DFT results

formula & symmetry & method & C11 [GPa] & C12 [GPa] & C13 [GPa] & C33 [GPa] & C44 [GPa] \\
\hline
EuGaGe & P63/mmc & DFT-r2SCAN & 131 & 34.8 & 31.9 & 67.3 & 50.6 \\